Simulation summary

When trigonal MnSnF₆ [P312] is calculated with r²SCAN+U, the ⟨V_Bader⟩(Mn) is 10.1 Å³, the ⟨V_Bader⟩(Sn) is 9.3 Å³ and the ⟨V_Bader⟩(F) is 14.9 Å³.